Computed values

ZrSnO4 [P21], on the lattice of GeSnO4; GGA-PBE; avg. NN distance rNN 1.970 Å; mean distance between the zirconium site and the 4 closest atoms 1.982 Å
InAu [P4/mmm], +3% uniaxial strain along [001]; MACE-MPA-0 (machine-learned potential) (remark: without LO-TO splitting); highest phonon wavenumber at q = 0 (without LO–TO splitting) 82 cm-1
Mo2SrBaO6 [P4/mmm], -3.6% biaxial strain in the (001) plane, other dimensions held; GGA-PBE; density of states within about 0.2 eV of the Fermi energy 0.341 states/eV per atom; E_strain 54.06 meV atom⁻¹; mean in-plane normal stress in the tension-positive convention -19.95 GPa
TaMo2ReS8 [Pmm2]; r2SCAN+D3(BJ); volume 18.1 Å^3/atom
Ni2BaGeAs [C2/m], C2/m order with 44% unlike pairs; PET-OMat-S (machine-learned potential); volume 20.6 Å^3/atom
Al2GaAs3 [P3m1]; GW (G0W0 from PBE); calculated minimum direct band gap 1.869 eV
SbVTe4 [P-6m2]; r2SCAN+rVV10; density of states within about 0.2 eV of the Fermi energy 0.416 states/eV per atom; degree of spin polarisation around EF 23.71 %; largest on-site spin moment 1.302 μB
AlB5N6 [P-6m2], at 2 GPa; LDA; calculated minimum direct band gap 3.582 eV